{"formula": "InGaSbBi", "sg": "P3m1", "case": "3 + 3 superlattice", "xc": "PET-MAD-S 1.6 (machine-learned potential)", "bulk modulus K [GPa]": 41}